First-principles data

- hydrogenated a-C containing 36 atom % H (C96H54 supercell), reaction C=C + HF → C(F)-CH of one molecule with one C=C bond, at one 1.35 Å bond picked as typical, with the attacked C bonded to 3 C, and the double bond's other C to 1 H and 2 C at angles of 120° and 124° to the bond, at the transition state: r²SCAN+rVV10 (remark: the glass is a bond-switching model) Bader charge of the attacked C 0.00 e, Bader charge of the double bond's other C -0.11 e, Bader charge of the molecule's F -0.74 e, Bader charge of the transferred H 0.30 e
- NiSi2(111)-Si surface carrying an atomic N adlayer, 1.15 nm² cell: r²SCAN+rVV10//rev-vdW-DF2 (remark: not checked against measurements) mean formation energy per adsorbate (0.9 per nm², against N2(g)) 0.76 eV
- [Co(C4H4NO2)(H2O)5]+ in water, octahedral, quartet, ligand bound by 1 amide N; ligand, in any protonation state: succinimidate: B3LYP-D4/C-PCM with no outer waters bond length from Co to the ligand's amide N 2.119 Å, shortest bond length from Co to water 2.121 Å, longest bond length from Co to water 2.159 Å
- Ruddlesden-Popper Sr3Ti2O7 with 2 La for Sr and 2 Na for Sr in 2 formula units, lowest arrangement found, stress-free, space group Cc, the ideal Ruddlesden-Popper cell's axes a ≤ b: PBEsol on r²SCAN+rVV10 geometries (remark: this method missed its lab check) optical permittivity along a 5.38, optical permittivity along b 5.38, optical permittivity along c 4.76
- In-Ga-Zn oxide (amorphous, 1:1:4 metal atomic ratio), O atom (bonded to 2 In and 2 Zn; 2.88 Å from the defect) at an O vacancy (charge 0; the missing O was bonded to 1 In, 1 Ga and 1 Zn; nearest metals In at 1.1 Å, Zn at 1.8 Å, Ga at 2.9 Å, Zn at 3.1 Å and Zn at 3.3 Å): HSE06 on r²SCAN geometries (remark: such values missed their lab check; a learned potential made the glass) quadrupole coupling C_Q of ¹⁷O 3.68 MHz
- protonolysis reaction MoO2Br2(g) + HI(g) → MoO2BrI(g) + HBr(g): CCSD(T)//ωB97X-D3(BJ) (remark: the same calculation in ωB97M-V missed its lab check on transition metals' reaction enthalpies) reaction enthalpy at 298 K 0.6 kJ/mol
- one Mg atom on free-standing monolayer h-BN with a four-atom hole (one N and its three neighbours): RPBE on r²SCAN+rVV10 geometries (remark: the same calculation in r2SCAN+rVV10 missed its lab check) binding energy (at its deepest site, against the free atom, positive if bound) 4.60 eV, energy relative to an adatom on the pristine sheet (at its deepest site) -4.65 eV
- second transition state in the aqueous cleavage of the Si-C bond of SiF3-CH3 (a cluster model of a low-k organosilicate) by F⁻, 1 further explicit water, etchant at 1 mol/L, associative path; at this point: Si-O forms: ωB97M-V/SMD//B3LYP-D4 (remark: the vibrations don't confirm a saddle) Si-C Wiberg bond order (bond to the leaving group) 0.74, intrinsic atomic orbital charge on the central Si 1.92 e, intrinsic atomic orbital charge on the leaving C -0.93 e, Si-O Wiberg bond order (forming bond) 0.15
- Mo (110), bare, reaction GaMe3 → GaMe2* + Me* (GaMe3 = trimethylgallium) at a full inhibitor layer of aniline (bound by aniline → C6H6N* + ½ H2; 2.6 per nm²), less one molecule per cell,, 1.54 nm² cell, gas at 10 Pa: transition-state theory on rev-vdW-DF2//r²SCAN+rVV10 (remark: not checked against measurements; from a constrained structure, not a true saddle; the product can fall back, so it assumes a further step that takes 1 s; with estimated vibrations) log10 of the net rate per site in s⁻¹, ignoring competing reactions (150 °C) 4.3, log10 of the net rate per site in s⁻¹, ignoring competing reactions (250 °C) 4.1, log10 of the net rate per site in s⁻¹, ignoring competing reactions (350 °C) 2.8
- SiBrCl* dissociation to SiCl* and Br* on C54-phase TiSi2(131) with mixed Si/Ti termination (indexed with a < b < c): optB88-vdW//rev-vdW-DF2 (remark: the same calculation in rev-vdW-DF2 missed its lab check; further bonds break past the saddle; the top lies below the separated reactants or products) activation barrier from the adsorbed reactant -0.01 eV
- the aqueous cleavage of the Si-O bond of Si(OH)2-O in the ring Si(OH)2O(SiH2O) (a cluster model of strained SiO2) by acid hydrolysis with H3O⁺, 3 further explicit waters, etchant at 1 mol/L, associative path: DLPNO-CCSD(T)/CBS//B3LYP-D4 plus ωB97M-V/SMD solvation (remark: this method missed its lab check; probably too high, as the hydronium must stay beside the bond) Gibbs energy of the reactant complex relative to the separated reactants (25 °C) 34.1 kJ/mol, Gibbs energy of the first transition state relative to the separated reactants (Si-O forms, 25 °C) 51.1 kJ/mol, Gibbs energy of the first intermediate relative to the separated reactants (adduct, 25 °C) 44.3 kJ/mol, Gibbs energy of the second transition state relative to the separated reactants (H transfer, 25 °C) 46.3 kJ/mol, Gibbs energy of the second intermediate relative to the separated reactants (adduct, 25 °C) 42.5 kJ/mol, Gibbs energy of the third transition state relative to the separated reactants (Si-O breaks and 3 H transfers, 25 °C) 54.5 kJ/mol
- amorphous InZnO_x (In/Zn = 1/5), O atom (bonded to 5 Zn; 2.92 Å from the defect) at interstitial H (charge -1; as H on metal; nearest metals Zn at 1.6 Å, In at 2.1 Å, Zn at 2.6 Å, Zn at 3.2 Å and Zn at 3.2 Å): r2SCAN (remark: such values missed their lab check; a learned potential made the glass; usually not the lowest form at this charge) quadrupole coupling C_Q of ¹⁷O 1.17 MHz, field-gradient asymmetry η 0.39
- MnP-type rhodium monoarsenide, r2SCAN structure, axes b < a < c: PBEsol ballistic conductance per area (across the (111) plane) 0.379 ×10¹⁵ S/m²
- titanium oxide Ti6O (P-31m), r2SCAN structure: LAK ballistic conductance per area (across the (0001) plane) 0.481 ×10¹⁵ S/m², ballistic conductance per area (across the (10-10) plane) 0.320 ×10¹⁵ S/m², ballistic conductance per area (across the (11-20) plane) 0.322 ×10¹⁵ S/m², ballistic conductance per area (across the (10-11) plane) 0.444 ×10¹⁵ S/m²
- gaseous La(NH2)⁺, doublet, cation of: amidolanthanum: ωB97X-D3(BJ) Hirshfeld charge on the La atom 1.17 e, Hirshfeld charge on the amido ligand -0.17 e, Hirshfeld spin population on the La atom 0.99, Hirshfeld spin population on the amido ligand 0.01
- SiO2-on-silicon system with (110) substrate orientation, model's 3 Si atoms bonded to three Si and one H in the Si in a stack: PBEsol on HSE06 geometries (remark: atoms' shifts narrowly missed their lab check; one small model of the interface; the frozen core made Si's shifts 12% too large in test molecules) mean initial-state Si 2p binding-energy shift (relative to the mean line inside the Si) -0.46 eV, lowest initial-state Si 2p binding-energy shift (relative to the mean line inside the Si) -0.58 eV, highest initial-state Si 2p binding-energy shift (relative to the mean line inside the Si) -0.31 eV
- otherwise H-covered Si(001)-2×1, reaction SiH3CH3(g) → SiH2CH3* + H* (dissociative adsorption) at the two atoms of one dimer (bare Ge and bare Ge), 2.36 nm² cell: transition-state theory on r²SCAN+rVV10 (remark: this method missed its lab check on barriers) log10 of the rate of crossing the barrier in s⁻¹ (from the gas at 1 Torr, per free site, 400 °C) 1.2, log10 of the rate of crossing the barrier in s⁻¹ (from the gas at 1 Torr, per free site, 600 °C) 1.4, log10 of the rate of crossing the barrier in s⁻¹ (from the gas at 1 Torr, per free site, 800 °C) 1.6, log10 of the rate of crossing the barrier in s⁻¹ (from the gas at 1 Torr, per free site, 1000 °C) 1.7, log10 of the rate constant of crossing the barrier in s⁻¹ (from the adsorbed state, 400 °C) 8.5, log10 of the rate constant of crossing the barrier in s⁻¹ (from the adsorbed state, 600 °C) 9.3
- breaking of the Si-O bond in a cluster model of SiGe oxide, Si(OH)3-OGe(OH)3, on reaction with H3PO4 in the aqueous phase, 3 further explicit waters, etchant at 1 mol/L, associative path: ωB97M-V/C-PCM//B3LYP-D4 (remark: this method missed its lab check) Gibbs energy of the reactant complex relative to the separated reactants (25 °C) 26.0 kJ/mol, Gibbs energy of the first transition state relative to the separated reactants (Si-O forms, 25 °C) 67.7 kJ/mol, Gibbs energy of the intermediate relative to the separated reactants (adduct, 25 °C) 45.3 kJ/mol, Gibbs energy of the second transition state relative to the separated reactants (Si-O breaks and H transfer, 25 °C) 55.6 kJ/mol, Gibbs energy of the product complex relative to the separated reactants (25 °C) 20.3 kJ/mol
- monoclinic zirconia (P21/c), complex of C at the O position and Mg at the Zr position, charge +2, at a 3-fold site of O, C1 symmetry, local vibrational mode: the 3rd highest of 3: PBEsol at r²SCAN's lattice (remark: its lab check passed, but had no case like this; may lie within the host's longitudinal optical band) harmonic wavenumber 797 cm-1
- a-Si3N4 surface bearing 4.3 NH2 groups and 4.3 NH groups per nm², reaction [C2H3O2]* + HfCp(OMe)3 → OMe* + [C2H3O2]Hf(C5H5)(OMe)2 (HfCp(OMe)3 = (cyclopentadienyl)trimethoxohafnium) at a full inhibitor layer of acetic acid (bound by AcOH + NH2* → C2H3O2* + NH3; 4.3 per nm²), 1.16 nm² cell: r²SCAN+rVV10 (remark: not checked against measurements; its edge-sharing tetrahedra may be unusually reactive; one patch of a glass that a learned potential made; the by-product is still bonded; the slab has a lower form) reaction energy (from the separated reactants to an intermediate that still holds the by-product) 0.22 eV
- In-Ga-Zn oxide (amorphous, 2:1:2 metal atomic ratio), In atom (bonded to 6 O; 3.51 Å from the defect) at an O vacancy holding two H (charge 0; as two H on metals; the missing O was bonded to 1 In, 1 Ga and 2 Zn; nearest metals Zn at 2.0 Å, Zn at 2.0 Å, Ga at 2.5 Å, In at 2.8 Å and Zn at 3.1 Å): HSE06 on r²SCAN geometries (remark: such values missed their lab check, which had only other elements; a learned potential made the glass; includes a lasting rearrangement of the glass) quadrupole coupling C_Q of ¹¹⁵In 204 MHz
- gas-phase EI fragmentation pathway C2F5COF + e⁻ → [C2F5]⁺ + FCO + 2e⁻, parent molecule: pentafluoropropionyl fluoride: ωB97M-V//ωB97X-D3(BJ) thermochemical threshold energy at 0 K 12.88 eV
- bond scission in Al(CH3)2Cl* forming Al(CH3)2* + Cl* on Al-terminated θ-CuAl2(001) after preadsorption of 10.9 N atoms nm⁻², 1.46 nm² cell: rev-vdW-DF2 (remark: this method missed its lab check on clean surfaces' barriers; the surface itself rearranges; may include a further rebuilding of the surface; any barrier to entering the layer is left out) energy of the transition state relative to the gas-phase reactant -1.31 eV
- GaN (gallium nitride), Cu at the Ga position, net spin 2 μB at charge 0 and 1 μB at charge -1: r2SCAN (remark: such energies were too low in their lab check) vertical emission energy if radiative (electron capture at charge 0) 1.06 eV, vertical photoionization energy (electron release from charge -1) 1.78 eV, vertical emission energy if radiative (hole capture at charge -1) 0.59 eV, vertical photoionization energy (hole release from charge 0) 1.31 eV
- interstitially incorporated Ru in amorphous Ta2O5, charge +3, mean over cells' lowest sites: r2SCAN (remark: this method missed its lab check; a learned potential made the glass) distance from Ru to its nearest atom 1.96 Å
- gaseous In(OH)2, name: dihydroxoindium: binary-encounter-Bethe (BEB) theory on Hartree-Fock orbitals with an ωB97M-V threshold (remark: not checked against measurements) peak total electron-impact ionization cross section 7.48 Å², electron energy at the peak of the ionization cross section 92 eV
- wurtzite GaN with Be on 12.5% of the cation sites and Hf on 12.5% of the cation sites, stress-free, one quasi-random Ga36Be6Hf6N48 cell, single domain: HSE06 (remark: not checked against measurements) piezoelectric constant e33 1.80 C/m², piezoelectric constant e31 -0.56 C/m², piezoelectric constant e15 -0.20 C/m², piezoelectric constant e31,f of a clamped film -1.30 C/m²
- Pca2₁ HfO2 with 6.25% Mg on cation sites, compensated by vacancies on 3.12% of O sites, (111) film at +2% biaxial strain, one quasi-random Hf30Mg2O62 cell, single domain, axis 1 the long one and 3 along the polarization as counted from fluorite: r²SCAN+rVV10 (remark: not checked against measurements) piezoelectric constant d33,f of a clamped film (along its normal) 4.41 pm/V
- As2Se3 (arsenic triselenide) (C2/m), interstitial N: r²SCAN+rVV10 with HSE06 band edges (remark: a lower state may be missing; this method missed its lab check on levels) zero phonon line (electron capture at charge +3) 0.71 eV, relaxation energy (electron capture at charge +3) 0.77 eV
- gas-phase dissociation TiCp(OH) → TiCp + OH: B2GP-PLYP-D3(BJ)//ωB97X-D3(BJ) (remark: not checked against measurements; a ground state's spin is unsure) bond dissociation energy at 0 K 5.53 eV
- NiSb2 (nickel diantimonide) (Pnnm), r2SCAN structure, axes c < a < b: PBEsol + Boltzmann transport with a constant mean free path (remark: not checked against measurements) transverse orbital magnetoresistance Δρ/ρ (averaged over three axes, with field times mean free path at 100 T nm) 1.5 %, transverse orbital magnetoresistance Δρ/ρ (averaged over three axes, with field times mean free path at 1000 T nm) 41 %, longitudinal orbital magnetoresistance Δρ/ρ (averaged over three axes, with field times mean free path at 100 T nm) 0.69 %, longitudinal orbital magnetoresistance Δρ/ρ (averaged over three axes, with field times mean free path at 1000 T nm) 17 %
- non-crystalline InGaZnO4, O atom (neighbours Zn at 1.90 Å (which has 5 O), In at 2.04 Å (5 O), In at 2.19 Å (6 O)), defect-free, quenched sample 2, 1 eV broadening, energy scale calibrated to ZnO's measured peak: r²SCAN with a full core hole (remark: not checked against measurements; a learned potential made the glass) peak cross-section of the O K-edge absorption (1st of 3 peaks) 0.97 Mb, peak cross-section of the O K-edge absorption (2nd of 3 peaks) 0.61 Mb, peak cross-section of the O K-edge absorption (3rd of 3 peaks) 0.71 Mb